DFT results

Crystal  Space group  Case  Functional  Computed energy band gap [eV]  experimental value
ordered In0.5Al0.5N (11-20)  P3m1  5.0 Å slab  HSE06@PBE  1.79  In0.5Al0.5N (alloy, wurtzite, P63mc): optical gap = 2.56 eV (film, sputtered on sapphire, degenerate n-type 10^20-10^21 cm-3, Burstein-Moss shifted)